DFT results

Q: What does LAK ΔSCF on r2SCAN geometries give for a Ga atom (neighbours O at 1.82, 1.86, 1.88 and 1.91 Å; nearest metal Zn at 2.98 Å; 2.56 Å from the defect) at interstitial H (charge +1; as a hydroxyl; nearest metals Ga at 2.4 Å, Ga at 2.5 Å, Ga at 2.6 Å, In at 2.8 Å and Zn at 2.8 Å) in amorphous In-Ga-Zn-O (In:Ga:Zn = 2:3:1) (remark: not checked against measurements; a learned potential made the glass; without the cell's charged background, about 0.2 eV higher per unit of positive charge)?
A: The Ga 2p binding energy relative to the average for gallium in the defect-free film is 0.21 eV.

Task: estimate the DFT (r2SCAN) result for an O atom (bonded to 3 In; 3.91 Å from the defect) at an O vacancy holding one H (charge +1; as H on metal; the missing O was bonded to 3 In; nearest metals In at 2.1 Å, In at 2.3 Å, In at 2.4 Å, Zn at 3.1 Å and In at 3.8 Å) in amorphous In-Zn oxide (In:Zn = 5:1) (remark: not checked against measurements; a learned potential made the glass; without the cell's charged background, about 0.2 eV higher per unit of positive charge; with the core hole its sign may differ).
Answer: initial-state O 1s core-level shift (CLS) from the mean O binding energy in the defect-free film 0.28 eV and initial-state contribution to the O 1s binding energy shift, referenced to the same atom with no defect present 0.11 eV

Q: What does HSE06 on r2SCAN geometries give for an O atom (bonded to 1 In and 3 Zn; 3.06 Å from the defect) at interstitial H (charge -1; as H on metal; nearest metals Zn at 1.6 Å, Zn at 1.8 Å, Zn at 2.9 Å, In at 2.9 Å and In at 3.1 Å) in amorphous InZnO_x (In/Zn = 2/1) (remark: such values missed their lab check; a learned potential made the glass; usually not the lowest form at this charge; the sign means little, as η is near 1)?
A: The ¹⁷O NMR quadrupolar coupling parameter C_Q is 2.50 MHz.

Task: estimate the r2SCAN+rVV10 result for the antipolar Pbca phase of Hf0.5Zr0.5O2 with Lu substituted on 6.25% of the cation sites and 1.56% of the O sites vacant for charge compensation (coherent with the (111) plane of the polar phase at 0% biaxial strain, in its own most stable orientation, one SQS supercell (Hf15Zr15Lu2O63)).
Answer: volume per cation site 33.58 Å3 and mean of the two in-plane normal stresses (positive in tension) 0.5 GPa

Q: What does optB88-vdW//rev-vdW-DF2 give for W(CH3)6 on Si-terminated tetragonal WSi2(112) in the presence of preadsorbed chlorine (6.4 × 10¹⁴ atoms/cm²) (slab cell with a surface area of 1.24 nm²) (remark: the same calculation in rev-vdW-DF2 missed its lab check on clean surfaces; the surface itself rearranges; an adsorbed state may be short-lived; only a state on top of the layer, and a chemisorbed one may have been missed; the layer has a lower arrangement that the search missed; may include a further rebuilding of the surface)?
A: The adsorption energy, with more negative values meaning stronger binding is -0.62 eV.

Q: What does rev-vdW-DF2 give for SiH3N(CH3)2 adsorbed on a Ni/Si-terminated NiSi(111) slab already carrying 1.3 iPr-amd per nm² (1.54 nm² cell, iPr-amd: N,N'-diisopropylacetamidinate) (remark: an adsorbed state may be short-lived)?
A: The net QTAIM charge on the adsorbate is -0.09 e, the change in surface work function after adsorption is -0.40 eV and the highest harmonic vibrational frequency of the adsorbate is 3015 1/cm.

Task: estimate the rev-vdW-DF2 result for the reaction Al(CH3)2Cl2* → Al(CH3)2Cl* + Cl* on Al/Ru-terminated RuAl(110) (remark: this method puts whole depositions too far uphill; a bond is so stretched that an adsorbate may be little more than its pieces).
Answer: ΔE_r (each adsorbed species calculated separately) -0.31 eV

Task: estimate the harmonic transition-state theory on RPBE//rev-vdW-DF2 result for the reaction CoCp2* → Co(Cp)* + (Cp)* on Co/Si-terminated CoSi(100) precovered with 20.5 Co per nm² (slab cell with a surface area of 1.56 nm²) (remark: may include the slab's own magnetism; the path may rise further; only an estimate, as no saddle converged; may be too fast, as any rise to the separated fragments isn't counted).
Answer: log10 of the reactive sticking coefficient at 300 °C -16.8

Q: What does hybrid DFT (HSE06) give for Mo at the Al position (Mo_Al) in cubic ordered In0.25Al0.75As (space group P-43m) (ordered alloy)?
A: The zero-phonon line for electron capture in charge state +1 is 1.25 eV, the reorganization energy for electron capture by the q = +1 defect is 0.21 eV, the mean energy of the phonons coupled to electron capture by a center of charge +1 is 27 meV, the lower limit of the Huang-Rhys parameter for electron capture at q = +1 is 7.5, the classical barrier for electron capture by multiphonon emission at a center of charge +1 is 1.33 eV and the luminescence peak if a centre of charge +1 captures an electron radiatively is 1.05 eV.

Q: What does DFT (r2SCAN) give for an In atom (bonded to 5 O at 2.09 to 2.21 Å) in amorphous In-Ga oxide (In:Ga = 2:1) (defect-free, quenched sample 3) (remark: such values missed their lab check, which had only other elements; a learned potential made the glass)?
A: The C_Q(¹¹⁵In) is 208 MHz and the quadrupolar asymmetry parameter η_Q is 0.81.

Task: estimate the HSE06 on r2SCAN geometries result for lanthanum interstitial in amorphous Na2Si2O5 (q = +1, E_F = E_g/2 above the VBM, average of the lowest-energy sites of all cells) (remark: not checked against measurements; a learned potential made the glass).
Answer: dissolution energy with respect to a free La atom -6.61 eV

Task: estimate the HSE06+D3(BJ) result for interstitial H near the interface of amorphous SiO2 on monolayer MoS2 (0.4 Å into the monolayer MoS2 from interface 1, bonded to 1 O at charge +1, bonded to 1 S at charge -1) (remark: one site in one model; includes a wider rearrangement of the stack; its depth differs with its charge; this method missed its lab check).
Answer: trap level E_t(+1/0) measured from E_V of the MoS2 monolayer 1.75 eV, E_CBM(monolayer MoS2) − ε(+1/0) 0.37 eV, (+1/0) charge transition level above the VBM of amorphous SiO2 4.45 eV and E_CBM(a-SiO2) − ε(+1/0) 3.02 eV

Task: estimate the r2SCAN+rVV10//rev-vdW-DF2 result for Ta(CH3)NCl2* → TaNCl2* + CH3* on TaN(10-11) (ε phase, N-term.) (remark: this method puts whole depositions too far uphill).
Answer: ΔE_r (each adsorbed species calculated separately) -0.59 eV

Q: What does harmonic transition-state theory on RPBE//rev-vdW-DF2 give for the reaction Ti(CH3)Cl3* → Ti(CH3)Cl2* + Cl* on Al-terminated Al3Ti(110) precovered with 17.1 Al per nm² (1.4 nm² cell) (remark: DFT didn't follow the whole path; may be too fast, as any rise to the separated fragments isn't counted)?
A: The log10 of the reactive sticking coefficient at 300 °C is -9.9.

Task: estimate the r2SCAN+rVV10//rev-vdW-DF2 result for the reaction SiH2Cl2* → SiHCl2* + H* on Si-terminated NbSi2(10-12) precovered with 7.8 CH3O per nm² (slab cell with a surface area of 1.53 nm²) (remark: the same calculation in rev-vdW-DF2 missed its lab check on clean surfaces' barriers; the saddle has no imaginary mode on a rigid slab; the surface itself rearranges; the layer rearranges into a higher form than its reference, and a lower one may exist).
Answer: E_TS − E(gas-phase reactant) 1.21 eV

Task: estimate the HSE06 ΔSCF on r2SCAN+rVV10 geometries result for a Ta atom (in C8H20N2OTa; bonded to 2 N and O, and to 2 O of the surface) of the adsorbed product of the step O-Ta(NtBu)(NEt2)2* + H2O → O-Ta(NtBu)(NEt2)(OH)* + HNEt2 (earlier: Ta(NtBu)(NEt2)3 binds at O-H and loses NEt2 as HNEt2) on surface-hydroxylated m-HfO2(-111) (2.3 OH_t and 2.3 OH_br per nm²) (adsorbed at an areal density of 0.76/nm²) (remark: its lab check passed, but had no case like this; its calibration, in a metal, may not carry over; the product may have lower forms; less sure for a transition metal in a compound).
Answer: binding energy E_b of the tantalum 4f7/2 level with respect to the vacuum level of the surface without adsorbates (calibrated to one measured line) 30.23 eV